First-principles data

SrLaMnFeO6 (Pmma) was studied in r2SCAN+U, where its Bader partial charge averaged over Sr sites equals 1.62 e, its Bader partial charge averaged over La sites equals 2.16 e, its Bader partial charge averaged over Mn sites equals 1.99 e, its Bader partial charge averaged over Fe sites equals 1.91 e and its Bader partial charge averaged over O sites equals -1.28 e.
Within r2SCAN meta-GGA, Ta2NbRu3 (P4/mmm) is found to have a C_abs/V of a small sphere in water (400–700 nm) of 8.4 μm²/μm³ and a C_abs/V of a small sphere in water (700–1350 nm) of 4.2 μm²/μm³.
Within r2SCAN meta-GGA, the La-Ni-Zn compound La3Ni4Zn4 (Immm) is found to have an incompressibility of 80 GPa.
the Sc-Mg-Sn compound Sc2MgSn2 (P4/mbm) was studied in r2SCAN meta-GGA, where its real permittivity ε′ at 633 nm equals 1.0 and its ε″(633 nm) equals 21.